{"compound": "LaAgCdAs2", "space_group": "P3m1", "method": "r2SCAN+rVV10", "E_f [eV/atom]": -0.83}